First-principles data

ScCuSeTe (No. 166) / MACE-MPA-0 (machine-learned potential) / shear modulus (Hill average) 14.88 GPa / Young's modulus (Hill average) 38.07 GPa / elastic constant C11 76.41 GPa / elastic constant C12 27.64 GPa / elastic constant C13 12.36 GPa / elastic constant C33 31.91 GPa
Hf2Zr3Ga (No. 123) / PET-OMat-S (machine-learned potential) / shear modulus (Hill average) 36.76 GPa / Young's modulus (Hill average) 97.40 GPa / elastic constant C11 137.7 GPa / elastic constant C12 51.75 GPa / elastic constant C13 84.04 GPa / elastic constant C33 122.7 GPa
BaAsH (No. 11) / PET-OMat-S (machine-learned potential) / shear modulus (Hill average) 14.89 GPa / Young's modulus (Hill average) 38.05 GPa / Poisson's ratio (Hill average) 0.277 / longitudinal speed of sound in a polycrystal 3.315 km/s / transverse speed of sound in a polycrystal 1.840 km/s / elastic Debye temperature 203.8 K
AgAuGa2Se4 (I-4) / PET-OMat-S (machine-learned potential) / shear modulus (Hill average) 14.00 GPa / Young's modulus (Hill average) 38.65 GPa / elastic constant C11 71.51 GPa / elastic constant C12 48.96 GPa / elastic constant C13 45.62 GPa / elastic constant C33 64.83 GPa
In2Y6Ga3Si (No. 107) / SevenNet-l3i5 (machine-learned potential) / shear modulus (Hill average) 19.59 GPa / Young's modulus (Hill average) 53.40 GPa / elastic constant C11 86.42 GPa / elastic constant C12 40.41 GPa / elastic constant C13 64.05 GPa / elastic constant C33 90.14 GPa
K5AuBi2 (No. 166) / MACE-MPA-0+D3(BJ) (machine-learned potential) / shear modulus (Hill average) 6.48 GPa / Young's modulus (Hill average) 17.44 GPa / elastic constant C11 35.08 GPa / elastic constant C12 16.45 GPa / elastic constant C13 7.48 GPa / elastic constant C33 36.67 GPa
Mg2Sc6C (No. 225) / MACE-MPA-0 (machine-learned potential) / shear modulus (Hill average) 27.63 GPa / Young's modulus (Hill average) 71.52 GPa / elastic constant C11 74.57 GPa / elastic constant C12 49.72 GPa / elastic constant C44 46.78 GPa / Poisson's ratio (Hill average) 0.294
Li2Tl2STeSe2 (P1) / MACE-MPA-0+D3(BJ) (machine-learned potential) / shear modulus (Hill average) 11.33 GPa / Young's modulus (Hill average) 30.43 GPa / highest zone-centre vibration of the computed cell 406.4 cm⁻¹ / energy of mixing from Li2Tl2STe3 and Li2Tl2SSe3 in the C2 structure 4.343 meV/atom / Poisson's ratio (Hill average) 0.343 / longitudinal speed of sound in a polycrystal 2.881 km/s
orthorhombic strontium difluoride / PET-OMAD-S (machine-learned potential) / shear modulus (Hill average) 24.87 GPa / Young's modulus (Hill average) 66.49 GPa / Poisson's ratio (Hill average) 0.337 / longitudinal speed of sound in a polycrystal 4.588 km/s / transverse speed of sound in a polycrystal 2.275 km/s / elastic Debye temperature 311.9 K [lab value: SrF2 (Fm-3m): shear modulus 35 GPa, Young's modulus 89 GPa, Poisson's ratio 0.288 (260 K, Hill average of single-crystal elastic constants); SrF2 (cubic, Fm-3m): Debye temperature 378 K (single crystal); SrF2 (fluorite, Fm-3m): longitudinal speed of sound 5.248 km/s (295 K, Hill average of single-crystal constants, ultrasonic pulse), transverse speed of sound 2.92 km/s]
Sn2BiSbTe5 (No. 160) / rVV10 / shear modulus (Hill average) 12.29 GPa / Young's modulus (Hill average) 32.48 GPa / elastic constant C11 55.09 GPa / elastic constant C12 23.37 GPa / elastic constant C13 20.36 GPa / elastic constant C33 38.92 GPa
TiFeCoAl (No. 216) / r2SCAN meta-GGA / shear modulus (Hill average) 148.7 GPa / Young's modulus (Hill average) 359.9 GPa / elastic constant C11 406.4 GPa / elastic constant C12 107.7 GPa / elastic constant C44 148.2 GPa
Nb3CrRu4 (Im-3m) / PET-OMat-S (machine-learned potential) / shear modulus (Hill average) 33.47 GPa / Young's modulus (Hill average) 95.31 GPa / elastic constant C11 216.6 GPa / elastic constant C12 204.5 GPa / elastic constant C44 84.74 GPa / Poisson's ratio (Hill average) 0.424